rev-vdW-DF2//r2SCAN+rVV10 gives the reaction HI(g) → I(surface) + 1/2 H2(g) on initially clean InP(110) after adsorption of 5.4 I atoms per nm² (1.47 nm² surface cell) (remark: r2SCAN+rVV10 missed its lab check on metals; a rebuilt layer, which a real surface needn't reach) a ΔEr averaged over coverage from 0 to this value of -1.26 eV.
RPBE//r2SCAN+rVV10 gives the reaction NH2(surface) + 1/2 F2(g) → F(surface) + 1/2 N2(g) + H2(g) on reconstructed α-cristobalite SiO2(101) with NH2, after replacing 3.7 NH2 per nm² by F (1.63 nm² surface cell) (remark: not checked against measurements; the surface is metastable, as it has a lower form) a ΔEr averaged over coverage from 0 to this value of -2.79 eV.
rev-vdW-DF2//r2SCAN+rVV10 gives the reaction NH3(g) → N(surface) + 3/2 H2(g) on N-adsorbed Rh(111) (θ = 8.0 N/nm², initially adsorbate-free surface) (0.75 nm² surface cell) (remark: r2SCAN+rVV10 missed its lab check; r2SCAN+rVV10's magnetism here may be an artefact) a ΔEr averaged over coverage from 0 to this value of 0.84 eV.
r2SCAN+rVV10 predicts that the reaction I(g) → I(surface) on initially bare Nb(110), after adsorbing 3.3 I per nm² (0.92 nm² cell) (remark: this method missed its lab check) has a ΔEr averaged over coverage from 0 to this value of -4.29 eV.
rev-vdW-DF2//r2SCAN+rVV10 gives the reaction O(g) → O(surface) on bare TaN(100) in the cubic structure following oxygen adsorption, 5.2 × 10¹⁴ cm⁻² O added (0.77 nm² surface cell) (remark: not checked against measurements; a rebuilt layer, which a real surface needn't reach; the starting surface has a lower form) a ΔEr averaged over coverage from 0 to this value of -7.05 eV.
HSE06//r2SCAN+rVV10 gives the reaction Cl(g) → Cl(surface) on silicon (111) surface, initially bare with a (2×2) adatom and rest-atom structure, with 1.3 × 10¹⁴ Cl atoms/cm² adsorbed (1.53 nm² surface cell) (remark: r2SCAN+rVV10 missed its lab check on metals) a ΔEr averaged over coverage from 0 to this value of -3.94 eV.
HSE06//r2SCAN+rVV10 predicts that the reaction 1/2 H2(g) → H(surface) on restructured bare (0001) surface of β-Si3N4 following adsorption of 9.3 hydrogen atoms per square nanometer (1.50 nm² surface cell) (remark: not checked against measurements; a rebuilt layer, which a real surface needn't reach; its edge-sharing tetrahedra may be unusually reactive) has a ΔEr averaged over coverage from 0 to this value of -1.27 eV and a mean differential reaction energy over the coverage step from 5.3 per nm² to this coverage of -1.17 eV.
rev-vdW-DF2//r2SCAN+rVV10 predicts that the reaction H(surface) + 1/2 Cl2(g) → Cl(surface) + 1/2 H2(g) on H-terminated 4H-SiC(000-1) (one H per top C) with 9.2 H per nm² replaced by Cl (0.98 nm² surface cell) (remark: r2SCAN+rVV10 missed its lab check on metals; a rebuilt layer, which a real surface needn't reach; on the hexagonally stacked one of this polytype's two terraces) has a ΔEr averaged over coverage from 0 to this value of -0.07 eV.